DFT results

CH₃C(C)NH adsorbed on the Rh(111) surface by rev-vdW-DF2 => closest C(ads)–Rh(surf) contact 1.97 Å, closest N(ads)–Rh(surf) contact 2.05 Å, longest intra-adsorbate C-C bond length 1.49 Å, intra-adsorbate C–H bond length 1.10 Å, intra-adsorbate C–N bond length 1.32 Å, intra-adsorbate N–H bond length 1.02 Å
C2 on Al/Rh-terminated RhAl(110) by rev-vdW-DF2 => closest C(ads)–Rh(surf) contact 2.02 Å, closest C(ads)–Al(surf) contact 2.16 Å, internal C-C bond length of the adsorbate 1.29 Å